* monoclinic HfO2 (P21/c), F on O's site next to interstitial H, charge -1, spin 1/2, on the O site with 3 Hf at a mean 2.08 Å, about C1 symmetry, nucleus: Hf with 7 O at 2.05 to 2.22 Å, 4.08 Å from the atom with the most spin: HSE06 (remark: hardly checked against measurements for such a metal; this charge is never the stable one; the orbital term is left out, and may be large; the isotropic part lacks core polarization) hafnium-177 hyperfine interaction tensor eigenvalue closest to zero 18.9 MHz, ¹⁷⁷Hf HFC principal value A_ii (second largest in magnitude) 20.9 MHz, ¹⁷⁷Hf A-tensor eigenvalue of largest magnitude 21.8 MHz